{"compound": "Al4 As3 Ga1 P2", "space_group": "I-4m2, no. 119", "system": "(100) face, 4.0 Å film", "method": "GAM", "remark": "doubtful: it includes the strain energy of another functional's geometry", "E_surf [J/m2]": 0.49}
{"compound": "Ag5 Ba1 Zn2", "space_group": "Immm, no. 71", "system": "(010) face, 3.8 Å film", "method": "r2SCAN meta-GGA", "E_surf [J/m2]": 0.87}
{"compound": "In1 Pt2 Ti2", "space_group": "P4/mbm, no. 127", "system": "(100) face, 7.4 Å film", "method": "HSEsol", "remark": "doubtful: it includes the strain energy of another functional's geometry", "E_surf [J/m2]": 2.18}
{"compound": "Al3 Cr1", "space_group": "P6_3/mmc, no. 194", "system": "(0001) face, 6.8 Å film", "method": "DFT-LDA", "E_surf [J/m2]": 1.20}
{"compound": "Cu7 Ni3", "space_group": "C2/m, no. 12", "system": "(010) face, 3.5 Å film", "method": "MACE-MPA-0 (machine-learned potential)", "E_surf [J/m2]": 1.63}
{"compound": "Co2 Mo1", "space_group": "Cmcm, no. 63", "system": "(001) face, 4.1 Å film", "method": "HSE06 hybrid DFT", "remark": "doubtful: it includes the strain energy of another functional's geometry", "E_surf [J/m2]": 1.02}
{"compound": "ScZrRuGa", "space_group": "P4mm", "system": "(110) surface, 11.5 Å film", "method": "PET-OMAD-S (machine-learned potential)", "E_surf [J/m2]": 1.66}
{"compound": "Ir3Rh", "space_group": "P63/mmc", "system": "(0001) surface, 11.0 Å film", "method": "DFT-LDA", "remark": "doubtful: it includes the strain energy of another functional's geometry", "E_surf [J/m2]": 3.25}